Simulation summary

* amorphous InGaZnO₄ with a low mass density of 5.53 g cm⁻³, Zn atom (bonded to 4 O; 2.47 Å from the defect) at an O vacancy holding one H (charge -1; as H on metal; the missing O was bonded to 1 Ga and 2 Zn; nearest metals Zn at 1.8 Å, Zn at 2.5 Å, Ga at 2.7 Å, Zn at 3.4 Å and Ga at 3.8 Å): HSE06 on r2SCAN geometries (remark: such values missed their lab check; a learned potential made the glass; metals trap two of the electrons, and in HSE06 such forms are almost never as stable as charge +1) nuclear quadrupole coupling constant C_Q of ⁶⁷Zn -36.9 MHz
* amorphous In-Ga-Zn-O (In:Ga:Zn = 3:1:2), Zn atom (bonded to 4 O at 1.97 to 2.07 Å), quenched structure 4, no defects: HSE06 on r2SCAN geometries (remark: such values missed their lab check; a learned potential made the glass) nuclear quadrupole coupling constant C_Q of ⁶⁷Zn 27.8 MHz
* amorphous In-Ga-Zn-O (In:Ga:Zn = 1:1:4), Zn atom (bonded to 5 O; to 4 O without the defect; 3.61 Å from the defect) at interstitial H (charge -1; as a hydroxyl; nearest metals Ga at 2.5 Å, Zn at 2.7 Å, In at 2.8 Å, Ga at 3.4 Å and Zn at 3.6 Å): DFT-r2SCAN (remark: such values missed their lab check; a learned potential made the glass; metals trap two of the electrons, and in HSE06 such forms are almost never as stable as charge +1; includes a lasting rearrangement of the glass) nuclear quadrupole coupling constant C_Q of ⁶⁷Zn 27.4 MHz, asymmetry parameter of the nuclear quadrupole interaction 0.07
* amorphous InZnO_x (In/Zn = 1/2), Zn atom (bonded to 3 O; 3.28 Å from the defect) at interstitial H (charge +1; as a hydroxyl; nearest metals Zn at 2.3 Å, In at 2.6 Å, In at 2.8 Å, In at 2.9 Å and Zn at 3.2 Å): DFT-r2SCAN (remark: such values missed their lab check; a learned potential made the glass) nuclear quadrupole coupling constant C_Q of ⁶⁷Zn 54.4 MHz, asymmetry parameter of the nuclear quadrupole interaction 0.24